Simulation summary

HfTi<sub>3</sub>Si<sub>2</sub>Ge<sub>2</sub> (Pm), tantalum on the titanium site (site 3 of 3), 8.33% Ta / DFT-PBE (remark: doubtful: the average over energy may be far from the value at the Fermi level itself, and can even change the other way) / density of states within about 0.4 eV of the Fermi level: 0.469 states/eV per atom
TaNbS<sub>4</sub> (P6<sub>3</sub>/mmc), neutral sulfur vacancy defect (next to 3 Nb), 36-atom cell / PBE+D3(BJ) / density of states within about 0.4 eV of the Fermi level: 0.547 states/eV per atom
Sn<sub>6</sub>C<sub>5</sub>Ge (P3m1), gallium on the tin site (site 2 of 6), 1 in 18 / DFT-PBEsol / density of states within about 0.4 eV of the Fermi level: 0.104 states/eV per atom
Ta<sub>2</sub>NbGe<sub>6</sub> (C222) / DFT-PBE / density of states within about 0.4 eV of the Fermi level: 0.347 states/eV per atom